First-principles data

| Compound | System | Method | Remark | Result |
|---|---|---|---|---|
| bare Au(111) | ordered monolayer of the phosphonic acid C4H11O3P (R-PO(OH)2 → RPO3H* + ½ H2, R = butyl), 4.58 molecules per nm², 1 per cell | r²SCAN+rVV10 on rev-vdW-DF2 geometries | not checked against measurements; without the herringbone reconstruction | reaction energy per molecule (from the uncoated surface and the gas, negative if favourable) -0.86 eV; work function of the uncoated surface 5.25 eV |
| bare Cu(100) | ordered monolayer of the phosphonic acid C4H11O3P (R-PO(OH)2 → RPO3* + H2, R = butyl), 4.51 molecules per nm², 2 per cell | r²SCAN+rVV10 on rev-vdW-DF2 geometries | not checked against measurements | reaction energy per molecule (from the uncoated surface and the gas, negative if favourable) -1.67 eV; work function of the uncoated surface 4.65 eV |
| bare Mo(110) substrate | ordered monolayer of the thiol C12H26S (R-SH → RS* + ½ H2, R = dodecyl), 1-molecule cell, 3.58 molecules/nm² | optB88-vdW on rev-vdW-DF2 geometries | not checked against measurements | reaction energy per molecule (from the uncoated surface and the gas, negative if favourable) -3.78 eV |
| pristine (100) face of TiN | ordered monolayer of the thiol C6H6S (R-SH → RS* + ½ H2, R = phenyl), 2-molecule cell, 3.2 molecules/nm² | BEEF-vdW on rev-vdW-DF2 geometries | not checked against measurements | reaction energy per molecule (from the uncoated surface and the gas, negative if favourable) -1.21 eV; work function of the uncoated surface 3.14 eV |
| clean alpha-Al₂O₃ (0001) | ordered monolayer of the phosphonic acid C12H27O3P (R-PO(OH)2 → RPO3H* + H*, R = dodecyl, H* on a surface anion), 1-molecule cell, 2.56 molecules/nm² | rev-vdW-DF2 | not checked against measurements; protons moved, so the layer isn't quite the equation's product; includes a rearrangement of the surface | reaction energy per molecule (from the uncoated surface and the gas, negative if favourable) -5.12 eV; reaction energy per area (from the uncoated surface and the gas, negative if favourable) -13.1 eV/nm² |
| bare (101) surface of anatase TiO₂ | ordered monolayer of the thiol C11H22S (R-SH → RS* + H*, R = undec-10-enyl, H* on a surface anion), 2-molecule cell, 3.45 molecules/nm² | optB88-vdW on rev-vdW-DF2 geometries | not checked against measurements; protons moved, so the layer isn't quite the equation's product | reaction energy per molecule (from the uncoated surface and the gas, negative if favourable) -1.99 eV |
| bare Ru(0001) substrate | ordered monolayer of the thiol C7H8S (R-SH → RS* + ½ H2, R = benzyl), 2-molecule cell, 3.97 molecules/nm² | rev-vdW-DF2 | not checked against measurements | reaction energy per molecule (from the uncoated surface and the gas, negative if favourable) -2.56 eV; reaction energy per area (from the uncoated surface and the gas, negative if favourable) -10.2 eV/nm²; work function of the uncoated surface 5.36 eV |
| bare m-HfO₂(001) surface | ordered monolayer of the phosphonic acid C12H11O3P (R-PO(OH)2 → RPO3H* + H*, R = biphenyl-4-yl, H* on a surface anion), 2-molecule cell, 3.79 molecules/nm² | r²SCAN+rVV10 on rev-vdW-DF2 geometries | not checked against measurements; includes a rearrangement of the surface | reaction energy per molecule (from the uncoated surface and the gas, negative if favourable) -4.48 eV |
| bare W(110) substrate | ordered monolayer of the phosphonic acid C11H25O4P (R-PO(OH)2 → RPO3H* + ½ H2, R = 11-hydroxyundecyl), 2-molecule cell, 4.04 molecules/nm² | rev-vdW-DF2 | not checked against measurements | reaction energy per molecule (from the uncoated surface and the gas, negative if favourable) -3.62 eV; reaction energy per area (from the uncoated surface and the gas, negative if favourable) -14.7 eV/nm²; work function of the uncoated surface 5.12 eV |
| Si(111), with one H on each top Si atom | ordered monolayer of the alkene C8H8 (Si-H* + R-CH=CH2 → Si-CH2CH2R*, R = phenyl), 5.21 molecules per nm², 2 per cell | r²SCAN+rVV10 on rev-vdW-DF2 geometries | not checked against measurements | reaction energy per molecule (from the uncoated surface and the gas, negative if favourable) -1.51 eV |
| bare m-ZrO₂(-111) surface | ordered monolayer of the sulfonic acid C18H38O3S (R-SO3H → RSO3* + H*, R = octadecyl, H* on a surface anion), 2-molecule cell, 4.51 molecules/nm² | rev-vdW-DF2 | not checked against measurements | reaction energy per molecule (from the uncoated surface and the gas, negative if favourable) -3.62 eV; reaction energy per area (from the uncoated surface and the gas, negative if favourable) -16.3 eV/nm² |
| pristine (111) face of Cu₂O | ordered monolayer of the amine C18H39N (R-NH2 → RNH2*, R = octadecyl), 3-molecule cell, 4.84 molecules/nm² | rev-vdW-DF2 | not checked against measurements; a non-stoichiometric surface may be more stable; not every molecule is bonded to the surface; includes a rearrangement of the surface | reaction energy per molecule (from the uncoated surface and the gas, negative if favourable) -2.69 eV; reaction energy per area (from the uncoated surface and the gas, negative if favourable) -13.0 eV/nm² |